First-principles data

Calculations on the point defect Sn_{Sb} in hexagonal lanthanum gold antimonide LaAuSb (No. 194) (site fraction 1/12) with BLYP (remark: doubtful: it includes the strain energy of another functional's geometry) yield a ΔE_sub of 0.60 eV. With HSE, we obtain for the point defect Ga_{Al} (12-fold site) in tetragonal intermetallic CoAg2Al2 (No. 107) (site fraction 1/10) (remark: doubtful) a ΔE_sub of 0.23 eV. With r²SCAN, we obtain for the point defect Pb_{Ta} (site 3 of 3) in tetragonal intermetallic Ta5W3 (No. 123) (site fraction 1/20) a ΔE_sub of 2.19 eV. Calculations on the point defect Sn_{Al} in trigonal magnesium aluminum selenide Mg2Al2Se5 (No. 164) (site fraction 1/8) with HSE06+D3(BJ) (remark: doubtful: it includes the strain energy of another functional's geometry) yield a ΔE_sub of 2.43 eV. With GGA-PBEsol, we obtain for Bi substituting for S (site 1 of 3) in BeLa3AlS7 (P63) (1 in 28) a ΔE_sub of 4.43 eV. Calculations on Pd substituting for Ir in IrCo5Al2 (Amm2) (1 in 4) with PET-OMat-S (machine-learned potential) yield a ΔE_sub of -0.01 eV. With r²SCAN, we obtain for the point defect S_{C} in orthorhombic Hf3CP (No. 63) (site fraction 1/6) a ΔE_sub of -0.23 eV. With PET-OMat-S (machine-learned potential), we obtain for the point defect Se_{Te} in tetragonal PdTeI (No. 131) (site fraction 1/8) a ΔE_sub of 0.21 eV. With MS0, we obtain for the point defect F_{O} (next to 2 Al, 1 Mg and 1 Zn) in rhombohedral magnesium zinc aluminum oxide MgZnAl4O8 (No. 160) (site fraction 1/16) (remark: doubtful: it includes the strain energy of another functional's geometry) a ΔE_sub of 2.86 eV. With r²SCAN, we obtain for the point defect Al_{In} (next to 3 As and 1 P) in monoclinic In2Ga3PAs4 (No. 8) (site fraction 1/6) a ΔE_sub of -0.58 eV. With r²SCAN, we obtain for the point defect P_{N} (site 4 of 5) in triclinic RbCN5O2 (No. 1) (site fraction 1/20) a ΔE_sub of -4.67 eV. Calculations on the point defect As_{Sb} (site 1 of 2) in triclinic In6AlP5Sb2 (No. 1) (site fraction 1/4) with TM (remark: doubtful: it includes the strain energy of another functional's geometry) yield a ΔE_sub of -0.48 eV. Calculations on the point defect Ag_{Cu} in tetragonal intermetallic NbMo4Pt2Cu (No. 115) (site fraction 1/4) with r2SCAN+rVV10 (remark: doubtful: it includes the strain energy of another functional's geometry) yield a ΔE_sub of 0.85 eV. With r²SCAN, we obtain for the point defect S_{Se} in a sheet of titanium diselenide (TiSe2) (site fraction 1/24) a ΔE_sub of -0.32 eV. Calculations on the point defect N_{O} (next to 1 Mg and 3 Sn) in monoclinic magnesium tin zinc oxide Mg3Sn2ZnO6 (No. 6) (site fraction 1/24) with rVV10 yield a ΔE_sub of 4.26 eV. With rVV10, we obtain for As substituting for Se (site 4 of 5) in Mo3VS3Se5 (P3m1) (1 in 15) a ΔE_sub of 1.42 eV. Calculations on Sn substituting for Ga (next to 3 As and 1 Se) in Ga5As3Se3 (Pmm2) (1 in 30) with r²SCAN (remark: doubtful) yield a ΔE_sub of 1.81 eV. With GGA-PBEsol, we obtain for the point defect Ge_{In} (next to 1 N) in monoclinic In3AlN2As2 (No. 8) (site fraction 1/12) a ΔE_sub of -0.34 eV. Calculations on the point defect Cr_{V} (8-fold site) in hexagonal V5BGe3 (No. 193) (site fraction 1/20) with SCAN+rVV10 (remark: doubtful: it includes the strain energy of another functional's geometry) yield a ΔE_sub of 0.98 eV. With GGA-PBEsol, we obtain for the point defect Si_{Ge} in cubic Ge3P4 (No. 215) (site fraction 1/24) a ΔE_sub of -0.35 eV. Calculations on the point defect Cl_{Se} (site 3 of 3) in monoclinic Mg3Zn5S5Se3 (No. 6) (site fraction 1/6) with GGA-PBEsol yield a ΔE_sub of 1.13 eV. Calculations on the point defect Pb_{Sn} in tetragonal cadmium tin selenide Cd3SnSe4 (No. 121) (site fraction 1/4) with r2SCAN-L (remark: doubtful: it includes the strain energy of another functional's geometry) yield a ΔE_sub of -0.61 eV. With GGA-PBEsol, we obtain for the point defect Ga_{Cd} (site 5 of 6) in monoclinic Cd6Se5Te (No. 6) (site fraction 1/12) a ΔE_sub of 0.70 eV. Calculations on As substituting for Sb (site 2 of 3) in Y6Sb5Se (C2/m) (1 in 15) with HSE (remark: doubtful: it includes the strain energy of another functional's geometry) yield a ΔE_sub of -0.71 eV.